DFT results

We ran GGA-PBEsol on Mo_W (next to 12 V and 2 W) in V13W3 in Amm2 (1-in-6 replacement) and found that its density of states within about 0.4 eV of the Fermi level is 1.374 states/eV per atom. When V_Pt[0] in Pt3In8Ga in Pm-3m (24-atom cell, chemical potentials of the pure elements) is calculated with r²SCAN, the formation energy is 2.25 eV. We ran HSE on the (110) facet of ZrPtPdIn in F-43m (9.3 Å thick film) (remark: doubtful: it includes the strain energy of another functional's geometry) and found that its surface energy is 1.42 J/m2. When a neutral In-on-As antisite in InGa2N2As in P3m1 (24-atom cell) is calculated with SCAN, the density of states within about 0.4 eV of the Fermi level is 0.078 states/eV per atom.